Computed values

amorphous SiO2 with 4.1 OH per nm², band of the Si-O stretch of OH bonded to Si (mixed with the bend of OH bonded to Si; motion of the slab's own bonds; the highest in wavenumber of 3 such; one mode per cell) at the reacting site after the step (O)2Hf(NEtMe)2* + H2O → (O)2Hf(NEtMe)(OH)* + HNEtMe (earlier: Hf(NEtMe)4 binds at O-H and loses NEtMe as HNEtMe, then the grafted group loses NEtMe as HNEtMe to another O-H), 1.5 nm² cell by rev-vdW-DF2 (remark: not checked against measurements; one small patch, and a learned potential made the glass; the product may have lower forms) => infrared intensity (per cell, field normal to the surface) 0.7 km/mol